With r²SCAN+rVV10 with HSE06 band edges, we obtain for F-43m InAs(110) on Fd-3m ZnGa2O4(110) a valence offset (film less substrate) of 2.95 eV and a conduction offset (film less substrate) of -1.18 eV.

Calculations on ZrSi2(001) (Cmcm) on BaAgP(10-12) (P63/mmc) with r²SCAN+rVV10 yield a shortest distance across of 2.26 Å and an interface dipole of 1.55 eV.

With r2SCAN, we obtain for cubic calcium tin oxide Ca6Sn2O [No. 225] a volume of 26.4 Å³/atom.

With r²SCAN+rVV10, we obtain for Cu(100) (Fm-3m) on ZrGeO4(001) (I41/a) (remark: this method failed a lab check: work of separation) a work of separation of 0.995 J/m².